First-principles data

Task: estimate the r2SCAN+rVV10 with HSE06 band edges result for R-3m CuCrO2(1-102) on P4/nmm BaHBr(001).
Answer: valence band offset ΔEv (positive if lower in BaHBr) 0.258 eV and conduction band offset ΔEc (positive if lower in BaHBr) -0.562 eV

Q: What does HSE06 + spin-orbit coupling give for the GaP0.375As0.625–Al0.25Ga0.75As0.375P0.625 heterointerface, coherently strained to (001)-oriented GaAs?
A: The conduction band offset ΔEc (positive if lower in GaP0.375As0.625) is -0.0398 eV, the valence band offset ΔEv (positive if lower in Al0.25Ga0.75As0.375P0.625) is 0.210 eV, the calculated bandgap of GaP0.375As0.625 is 1.61 eV and the calculated bandgap of Al0.25Ga0.75As0.375P0.625 is 1.78 eV.

Task: estimate the r2SCAN+rVV10 result for the P6/mmm YSi2 (10-11)/P4_2/mnm SnO2 (100) interface (remark: this method failed a lab check: work of separation).
Answer: W_sep 1.85 J/m²

Task: estimate the r2SCAN+rVV10 result for the Pnma NiGe (101)/R3m InSe (0001) interface (remark: this method failed a lab check: work of separation).
Answer: W_sep 0.671 J/m²

Q: What does r2SCAN+rVV10 give for I41/amd Sn(100) on I4/mmm TiGa3(101)?
A: The W_sep is 1.73 J/m², the shortest nearest-neighbour distance across the interface is 2.63 Å and the contact potential difference Φ(Sn) − Φ(TiGa3) is -0.369 eV.

Task: estimate the r2SCAN+rVV10 result for P-6m2 NbN(10-10) on Fm-3m Li2S(111).
Answer: shortest nearest-neighbour distance across the interface 2.22 Å and interface dipole potential step ΔV 0.960 eV

Task: estimate the r2SCAN+rVV10 result for Cu (111) on top of rock salt-structured VN (110).
Answer: W_sep 2.67 J/m², work of adhesion Wad (at most 2γ_metal) 2.67 J/m², θc 63.8 ° and equilibrium interfacial distance d0 2.02 Å

Q: What does r2SCAN+rVV10 with HSE06 band edges give for R-3m CaCN2(01-12) on R-3m Bi2Se3(0001)?
A: The valence band offset ΔEv (positive if lower in Bi2Se3) is 0.234 eV and the conduction band offset ΔEc (positive if lower in Bi2Se3) is 4.87 eV.

Q: What does r2SCAN+rVV10 give for the P2_1/m MoTe2 (001)/P-3m1 PtS2 (0001) interface (remark: this method failed a lab check: work of separation)?
A: The W_sep is 0.344 J/m².

Q: What does a dielectric-dependent hybrid + spin-orbit coupling give for the β-Ga1.25Al0.75O3–β-AlGa0.75In0.25O3 heterointerface, coherently strained to (−201)-oriented β-Ga2O3?
A: The conduction band offset ΔEc (positive if lower in β-Ga1.25Al0.75O3) is 0.0738 eV, the calculated bandgap of β-Ga1.25Al0.75O3 is 5.73 eV and the calculated bandgap of β-AlGa0.75In0.25O3 is 5.75 eV.

Task: estimate the r2SCAN+rVV10 result for the P-43n Ag3PO4 (110)/Pn-3m Cu2O (110) interface.
Answer: shortest nearest-neighbour distance across the interface 1.82 Å

Task: estimate the r2SCAN+rVV10 with HSE06 band edges result for a bilayer with GaS on top of WSe2 (remark: this method failed a lab check: barrier for holes).
Answer: valence band offset ΔEv (positive if lower in GaS) 1.58 eV